transition-state theory on r2SCAN+rVV10 predicts that the reaction Si-N + NH3 → Si-NH2 + H-N of one molecule with one Si-N bond in non-crystalline Hf₂Si₂O₅N₂ (single representative site, d(Si–N) = 1.72 Å, attacked Si coordination: 2 O + 2 N, leaving N coordination: 3 Si, ∠Si–N–Si = 109° and 128° to the breaking bond) (remark: not checked against measurements; a learned potential made the glass; other bonds change too; the attacked bond doesn't fully break; no tunnelling or back reaction) has a lg A at 25 °C (prefactor A in s⁻¹, incl. ZPVE contribution) of 15.6, a lg A at 400 °C (prefactor A in s⁻¹, incl. ZPVE contribution) of 14.2 and a lg A at 900 °C (prefactor A in s⁻¹, incl. ZPVE contribution) of 13.9.
r2SCAN-D4/SMD//B3LYP-D4 predicts that the aqueous cleavage of the Ga-P bond of Ga(OH)2(H2O)-PH2 (a cluster model of GaP) by OH⁻ (4 further explicit waters, etchant at 1 mol/L, hydrolysis) (remark: this method missed its lab check; includes the metal's uptake of water; the metal may hold too few waters) has a ΔG(separated reactants → reactant complex) at 25 °C of -60.6 kJ mol⁻¹, a Gibbs energy of the intermediate relative to the separated reactants (with the bond broken and no new group other than water on the metal, 25 °C) of 11.7 kJ/mol and a free energy of the product complex with respect to the isolated reactants at 25 °C of -60.5 kJ mol⁻¹.
PBEsol gives (Zn, Hf)-codoped w-GaN with Zn on 8.33% and Hf on 8.33% of cation sites ((0001) film, 0% epitaxial strain, one Ga₄₀Zn₄Hf₄N₄₈ SQS supercell, single-domain state) (remark: not checked against measurements) a second-order elastic constant C11 of 312 GPa, a second-order elastic constant C12 of 131 GPa, a second-order elastic constant C13 of 104 GPa, a second-order elastic constant C33 of 318 GPa and a second-order elastic constant C44 of 80 GPa.
r2SCAN+rVV10 gives OH-covered am-InGaZnO₄ in a rearranged geometry, with 5.2 × 10¹⁴ OH/cm² replaced by Cl (1.16 nm² supercell) (remark: a rebuilt layer, which a real surface needn't reach; one patch of a glass that a learned potential made) an average Bader charge, before surface modification, on surface Zn atoms that receive 1 added Cl of 1.34 e, a mean atoms-in-molecules (AIM) Bader charge after the modification for surface Zn having 1 added Cl in its coordination shell of 1.28 e, an average backbond length to O before the modification for surface Zn bound to 1 of the added Cl (intact backbonds only) of 2.009 Å and a post-modification average Zn–O back-bond distance (unbroken bonds) at surface Zn sites with 1 added Cl of 1.964 Å.
r2SCAN+rVV10 predicts that ZrCl4 adsorbed on bare α-MoO3(010) (coverage 0.77 per nm², intact) has a minimum Zr-O distance between adsorbate Zr and surface O of 2.41 Å and a maximum adsorption-induced Zr–Cl bond length change of 0.033 Å.
r2SCAN+rVV10 gives the reaction [C2H3O2]* + Hf(NMe2)4 → NMe2* + [C2H3O2]Hf(NMe2)3 (Hf(NMe2)4 = tetrakis(dimethylamido)hafnium) at a full inhibitor layer of acetic acid (bound by AcOH + OH* → C2H3O2* + H2O; 0.7 per nm²) on methylated amorphous SiO₂ as a model for SiOCH, with 2.8 Si–CH₃ nm⁻² and 1.4 OH nm⁻² (surface cell area 1.45 nm²) (remark: not checked against measurements; one patch of a glass that a learned potential made; the by-product is still bonded; the slab may have a lower form) a ΔE_rxn from separated reactants to the byproduct-bound intermediate of -0.71 eV.
LDA gives Pca2₁ HfO₂ with 3.12% Ba on cation sites, compensated by vacancies on 1.56% of O sites (ε = -1% (biaxial), (001) film, Hf₃₁BaO₆₃ SQS supercell, uniform P reversal, oxygen moving across the cation planes via a Pbcm structure) (remark: not checked against measurements) a polarization switching barrier of 148.8 meV per formula unit, a total energy change on polarization reversal with the dopant configuration frozen of -0.2 meV per formula unit and a spontaneous polarisation along c, taken as half the switched charge of 64.0 μC cm⁻².
r2SCAN predicts that the (11-22) twin boundary in WC-type TaN (remark: not checked against measurements) has an interfacial work of separation of 3.84 J/m^2.
r2SCAN predicts that an In atom (with a share of the trapped electrons; neighbours O at 2.15, 2.23, 2.24, 2.36 and 2.36 Å; nearest metal In at 2.85 Å; 3.03 Å from the defect) at interstitial H (charge -1; as a hydroxyl; nearest metals In at 2.2 Å, In at 2.4 Å, In at 2.5 Å, In at 3.0 Å and In at 3.4 Å) in amorphous In₂O₃ (a-In₂O₃) (remark: not checked against measurements; a learned potential made the glass; it may ionize in a larger cell; metals trap two of the electrons, and in HSE06 such forms are almost never as stable as charge +1; without the cell's charged background, about 0.2 eV higher per unit of positive charge; with the core hole its sign may differ) has an initial-state In 1s core-level shift (CLS) from the mean In binding energy in the defect-free film of 0.39 eV and a defect-induced initial-state shift in the In 1s binding energy of the same atom of 0.24 eV.
PBEsol on rescaled r2SCAN geometries gives a freestanding 1.85 nm thick membrane with (100) surface orientation, made of silver (Fm3̄m) (9 monolayers, 300 K, transport along [011]) (remark: not checked against measurements) a width-normalized ballistic conductance at ΔE_F = -0.2 eV of 20.7 G₀/nm, a width-normalized ballistic conductance at ΔE_F = -0.1 eV of 20.6 G₀/nm, a width-normalized ballistic conductance at ΔE_F = +0.1 eV of 21.6 G₀/nm and a width-normalized ballistic conductance at ΔE_F = +0.2 eV of 22.3 G₀/nm.
RPBE predicts that the Σ5 (430)_1/(100)_2 ATGB (rotation axis [001]) in FCC Cu (remark: the same calculation in r2SCAN missed its lab check) has a γ_GB of 0.820 J/m^2.
r2SCAN+rVV10 predicts that atomic Cl adsorbed on fluorinated α-Al2O3(1-102), with 8.2 terminal F and 8.2 bridging F per nm² (areal density of adsorbates: 0.82 nm⁻²) (remark: the surface is metastable, as it has a lower form; a bond of the surface opens) has a minimum Cl-Al distance between adsorbate Cl and surface Al of 2.31 Å.
r2SCAN predicts that interstitial H in amorphous Ga-Zn oxide (Ga:Zn = 1:1) (162-atom sample no. 8) (remark: a learned potential made the glass; not checked against measurements; the RPA puts such levels lower in energy) has a +1/-1 charge-state transition level measured downward from the CBM (each charge at its preferred site, non-hydride configurations excluded at -1) of -0.66 eV and a CTL (+1/-1) depth from the CBM, most stable site at each charge of -0.66 eV.
scalar-relativistic r2SCAN gives the P + Lu system (two neutral atoms in free space) (most stable electronic state found) a highest occupied orbital eigenvalue ε_H at 0.25 Å of -4.49 eV, a highest occupied orbital eigenvalue ε_H at 0.3 Å of -5.10 eV, a highest occupied orbital eigenvalue ε_H at 0.35 Å of -4.90 eV, a highest occupied orbital eigenvalue ε_H at 0.4 Å of -3.68 eV, a highest occupied orbital eigenvalue ε_H at 0.45 Å of -4.15 eV and a highest occupied orbital eigenvalue ε_H at 0.5 Å of -3.69 eV.
r2SCAN predicts that N in an interstitial position (Nᵢ) in silicon (charge 0, Cs symmetry, local vibrational mode: the highest of 4) has a kinetic energy distribution (KED) fraction for the N atom in the defect of 0.77, a kinetic energy distribution (KED) fraction for one silicon atom 1.73 Å from the defect's nitrogen of 0.14, a kinetic energy distribution (KED) fraction for one silicon atom 1.76 Å from the defect's nitrogen of 0.06, a kinetic energy distribution (KED) fraction for one silicon atom 1.78 Å from the defect's nitrogen of 0.04 and an angle between ⟨111⟩ and the displacement of the defect N atom of 3 degrees.
PBEsol (partly with r2SCAN force constants) + T-matrix and Boltzmann transport predicts that La on Mg's site in MgO (Fm-3m) (charge +1, no free-carrier scattering) (remark: the same calculation in r2SCAN missed its lab check on dopants that give free carriers; the defect's scattering is probably a little low) has a phonon thermal conductivity at 300 K and a defect density of 1 × 10¹⁷ cm⁻³ of 54.2 W/(m K), a lattice thermal conductivity at 300 K for a defect concentration of 1 × 10¹⁸ cm⁻³ of 53.7 W/(m K), a lattice heat conductivity for 1 × 10¹⁹ defects per cubic centimeter at 300 K of 50.0 W/(m K), a κ_ph (T = 300 K, N_def = 1 × 10²⁰ cm⁻³) of 34.4 W/(m K) and a k_L (300 K, defect conc. 1e21 cm⁻³) of 13.2 W/(m K).
LDA predicts that SrTiO₃ with the perovskite structure ((110) thin film at a biaxial misfit strain of 0%, Cm symmetry, a ≤ b in pseudocubic notation) (remark: not checked against measurements; functionals disagree on how polar it is; the cell is polar, so this may be a frozen ferroelectric's response; its symmetry isn't settled; omits the quantum motion that keeps real SrTiO3 non-polar) has a point-charge polarization with formal ionic charges of 1.0 μC cm⁻².
r2SCAN + Boltzmann transport with a constant mean free path predicts that intermetallic SrCu₂Sn₂ (C2/m) (r2SCAN-relaxed structure, b < c < a) (remark: this method missed its lab check) has a Hall carrier density at 295 K from the absolute value of the average Hall coefficient of 2.78 ×10²² cm⁻³ and a μ_H/λ at 295 K (mean free path λ in nm) of 1.43 cm²/Vs.
r2SCAN gives a Ge-for-Zr substitution (Ge_Zr) in m-zirconia (net magnetization 0 μB (q = 0), 1 μB (q = -1)) (remark: one charge is never the lowest (negative U); such energies were too low in their lab check) an optical ionization energy (vertical) for electron detrapping from charge -1 of 2.65 eV.
B3LYP-D4/C-PCM gives the second transition state in the aqueous cleavage of the Sn-O bond of Sn(CH3)(OH)2-OSn(OH)2CH3 (a cluster model of a tin-oxo resist) by HF2⁻ with NH4⁺ (3 further explicit waters, etchant at 1 mol/L, its parts already together, a path on which the metal first binds the new group; at this point: Sn-F forms) a tin–oxygen separation along the bond to the leaving group of 1.996 Å, an imaginary frequency magnitude of 56 cm^-1, an interatomic distance r(Sn-F) for the developing bond of 3.154 Å and an angle between the incoming and leaving groups at the reaction center of 70 degrees.
B3LYP-D4/C-PCM predicts that the second transition state in the aqueous cleavage of the Si-O bond of Si(OH)3-OSi(OH)3 (a cluster model of SiO2) by two HF (3 further explicit waters, etchant at 1 mol/L, its parts already together, associative path; at this point: Si-O breaks and 2 H transfers) has a silicon–oxygen separation along the bond to the leaving group of 2.257 Å and an imaginary frequency magnitude of 140 cm^-1.
ωB97X-D3(BJ) predicts that gaseous PMe2(OSiMe3)⁺ (doublet, cation of: dimethyl(trimethylsiloxy)phosphine) has a ZPE correction of 5.247 eV.
ωB97M-V//ωB97X-D3(BJ) predicts that bond cleavage in isolated Ni(CO)₂⁻ giving Ni(CO)⁻ + CO (remark: not checked against measurements; the double hybrid and the other functionals disagree) has a dissociation energy D_0 of 1.78 eV.
B2GP-PLYP-D3(BJ)//ωB97X-D3(BJ) predicts that the gas-phase ion-pair formation e⁻ + SnMe3(NCO) → SnMe3⁺ + NCO⁻ + e⁻ (remark: not checked against measurements) has a thermochemical onset at 0 K of 7.02 eV.
RPBE//rev-vdW-DF2 predicts that the reaction Ru(EtCp)2* → Ru(cyclo[C(CH2CH3)CCHCHCH])(EtCp)* + H* on Ru(10-15) (remark: the barrier may be too low, as DFT didn't follow the whole path) has an E_TS − E(gas-phase reactant) of 0.31 eV.
ωB97M-V//ωB97X-D3(BJ) gives gaseous SiCl2(SMe2) (name: dichloro(dimethyl sulfide)silicon) a Si 3s contribution to the hole orbital after ionisation without geometry relaxation of 31 %, a Si 3p contribution to the hole orbital after ionisation without geometry relaxation of 29 %, a Cl 3p contribution to the hole orbital after ionisation without geometry relaxation of 25 %, a S 3p contribution to the hole orbital after ionisation without geometry relaxation of 10 % and an rms radius of the orbital vacated by ionization without geometry relaxation of 2.0 Å.
transition-state theory on rev-vdW-DF2//r2SCAN+rVV10 predicts that the reaction MoO2Cl2 → MoO2Cl* + Cl* at a full inhibitor layer of butylphosphonic acid (bound by BuPO3H2 → PC4H10O3* + ½ H2; 5.6 per nm²) on clean TiN (100) facet (surface cell area 1.78 nm², p = 10 Pa) (remark: not checked against measurements; from a constrained structure, not a true saddle; its electronic state is in doubt; the final products' energy is unknown; with estimated vibrations) has a log10 of the net rate per site in s⁻¹ at 250 °C, ignoring competing reactions of -61.6, a log10 of the net rate per site in s⁻¹ at 400 °C, ignoring competing reactions of -48.3 and a log10 of the net rate per site in s⁻¹ at 550 °C, ignoring competing reactions of -39.9.
transition-state theory on HSE06-D3(BJ)//r2SCAN+rVV10 with a ωB97M-V cluster correction gives the etch step (*N)SiF3 + H2(g) → *NH + SiHF3(g) (H2 breaking the last Si-N back bond; once the site has reacted with 2 HF; the site also has a dative bond) on β-Si3N4(0001) with 6.0 NH2 and 6.0 NH per nm² (1.50 nm² cell) (remark: r2SCAN+rVV10 missed its lab check on barriers; the reference surface relaxed to a lower form) a log10 of the reaction rate per free site in s⁻¹ from the gas phase at 1 Torr and 25 °C of -31.3, a log10 of the reaction rate per free site in s⁻¹ from the gas phase at 1 Torr and 250 °C of -16.4 and a log10 of the reaction rate per free site in s⁻¹ from the gas phase at 1 Torr and 600 °C of -8.5.
r2SCAN-D4//ωB97X-D3(BJ) gives the gas-phase protolysis Ru(EtCp)2 + HCOOH → Ru(EtCp)(HCOO) + EtCpH (EtCpH: 1-ethylcyclopentadiene) (remark: the same calculation in ωB97M-V missed its lab check on activation energies; the saddle lies below the separated products) an enthalpy of the singlet transition state relative to the separated reactants at 298 K of 150.7 kJ mol⁻¹.
optB88-vdW//rev-vdW-DF2 gives the reaction Al(CH3)2Cl(g) → 1/6 Al4C3(s) + 1/3 AlCl3(s) + 3/2 CH4(g) (remark: this method missed its lab check, putting depositions too far uphill) a reaction energy without zero-point or thermal corrections of -1.30 eV, a free energy of reaction, ΔG_r, at 200 °C and a partial pressure of 1 bar for each gas of -1.15 eV, a free energy of reaction, ΔG_r, at 300 °C and a partial pressure of 1 bar for each gas of -1.12 eV and a free energy of reaction, ΔG_r, at 400 °C and a partial pressure of 1 bar for each gas of -1.08 eV.
PBEsol predicts that Si lattice sites left vacant at random in pentatitanium trisilicide (P6₃/mcm) (6.2 defects per 100 lattice sites, i.e. 17% of the Si sublattice) (remark: run without spin, though such a defect may be magnetic) has a density of states at the Fermi level of 0.86 states/(eV atom).
PBEsol on r2SCAN geometries gives selenium on a tungsten site at a coherent twin boundary (CTB) on (112) in tungsten (Im3̄m) (remark: not checked against measurements) a segregation energy at the site closest to the fault plane (negative = bound) of -0.170 eV and a minimum segregation energy among sites near the fault, negative if attractive of -0.519 eV.